trigonal VCrKBr6 in #163 by DFT-HSE06 -> theoretical direct gap Eg^dir 1.82 eV
orthorhombic Sn4RhNiCa2 in #38 by DFT-r2SCAN -> compression modulus 69 GPa
monoclinic La2Sr3Ge4 in #14 by DFT-r2SCAN -> average volume per atom 30.0 Å3/atom
Sr3Cu2FeO9 in P-3m1 by DFT-r2SCAN -> Cu 3d electron count per atom (filled states) 8.9, DOS-weighted average of E − EF over occupied Cu 3d states -3.40 eV, Fe 3d electron count per atom (filled states) 5.7, DOS-weighted average of E − EF over occupied Fe 3d states -4.29 eV, O 2p electron count per atom (filled states) 5.0, DOS-weighted average of E − EF over occupied O 2p states -2.34 eV
monoclinic ZnCaKBr5 in #15 by r2SCAN+rVV10 -> energy separation ΔE to the next valence band 0.03 eV
monoclinic SnPt2BaSb in #11 by DFT-r2SCAN -> Ba 5p electron count per atom (filled states) 6.0, DOS-weighted average of E − EF over occupied Ba 5p states -13.40 eV, Pt 5d electron count per atom (filled states) 9.2, DOS-weighted average of E − EF over occupied Pt 5d states -3.34 eV, Sn 5s electron count per atom (filled states) 1.5, DOS-weighted average of E − EF over occupied Sn 5s states -7.55 eV
orthorhombic Ga3La2Ge in #69 by DFT-r2SCAN -> principal EFG component Vzz at the Ge site -5.62 ×10²¹ V/m², asymmetry parameter of the electric field gradient at Ge 0.06, size of the Ge NMR quadrupolar coupling CQ 26.6 MHz, max. NQR freq. (Ge) 4.43 MHz
tetragonal Au2Pt5Mg in #139 by DFT-r2SCAN (remark: metallic, and in good metals electrons carry most of the heat) -> bulk/shear modulus ratio 3.69, longitudinal sound velocity 3.89 km s⁻¹, transverse elastic wave velocity vt 1.73 km s⁻¹, mean sound speed 1.96 km s⁻¹, Debye temperature 232 K, amorphous limit of the lattice thermal conductivity 0.65 W/(m K)
GeTeSe in Immm by DFT-HSE06 -> theoretical Eg (with SOC) 0.00 eV
MgRh3In2 in P4/mmm by DFT-r2SCAN -> compression modulus 155 GPa
CoNiPt4 in P4/mmm by DFT-r2SCAN -> Co 3d electron count per atom (filled states) 7.6, DOS-weighted average of E − EF over occupied Co 3d states -2.87 eV, Ni 3d electron count per atom (filled states) 8.7, DOS-weighted average of E − EF over occupied Ni 3d states -2.36 eV, Pt 5d electron count per atom (filled states) 9.0, DOS-weighted average of E − EF over occupied Pt 5d states -3.51 eV
orthorhombic CuZr4O2 in #63 by DFT-r2SCAN -> ρλ product along the least favorable axis 25.3 ×10⁻¹⁶ Ω m²
monoclinic La4GeSb2Te in #10 by r2SCAN+rVV10 -> closest La–Ge contact distance 3.13 Å, closest La–Sb contact distance 3.19 Å, closest La–Te contact distance 3.25 Å
tetragonal Bi2Ti2ZrSc in #107 by DFT-r2SCAN -> size of the Zr NMR quadrupolar coupling CQ 30.1 MHz, max. NQR freq. (Zr) 9.02 MHz, principal EFG component Vzz at the Ti site -2.93 ×10²¹ V/m², asymmetry parameter of the electric field gradient at Ti 0.17, size of the Ti NMR quadrupolar coupling CQ 17.5 MHz, max. NQR freq. (Ti) 3.74 MHz
Ni3Si2 in Fdd2 by DFT-r2SCAN -> σ_abs/V for a small spherical nanoparticle in water at λ = 400–700 nm 15 μm²/μm³, σ_abs/V for a small spherical nanoparticle in water at λ = 700–1350 nm 4.4 μm²/μm³
orthorhombic Ir3ZrMg2 in #65 by DFT-r2SCAN -> ρλ product along the least favorable axis 14.9 ×10⁻¹⁶ Ω m²
monoclinic PuLaH5 in #9 by DFT-r2SCAN -> net magnetic moment μ 0.00 μB/atom
orthorhombic Mn3Si in #25 by DFT-r2SCAN -> mean atoms-in-molecules (AIM) charge on Mn 0.21 e, mean atoms-in-molecules (AIM) charge on Si -0.63 e
cubic YbNaFr2F6 in #225 by DFT-r2SCAN -> average volume per atom 18.8 Å3/atom
monoclinic AgKCl2 in #14 by r2SCAN+rVV10 -> energy separation ΔE to the next valence band 0.11 eV
Ag5Zn4Ga in P4/mmm by DFT-r2SCAN -> Ag 4d electron count per atom (filled states) 9.8, DOS-weighted average of E − EF over occupied Ag 4d states -5.47 eV, Zn 3d electron count per atom (filled states) 10, DOS-weighted average of E − EF over occupied Zn 3d states -7.89 eV, Ga 4s electron count per atom (filled states) 1.4, DOS-weighted average of E − EF over occupied Ga 4s states -6.19 eV
cubic AmLiRb2Cl6 in #225 by r2SCAN+rVV10 -> formation energy from the elements -2.32 eV per atom
monoclinic Co2SrCl6 in #15 by r2SCAN+U+rVV10 -> average volume per atom 25.7 Å3/atom
Zr2Fe12P7 in P-6 by DFT-r2SCAN -> Re(ε) at 633 nm 7.8, imaginary part of the dielectric function at 633 nm 25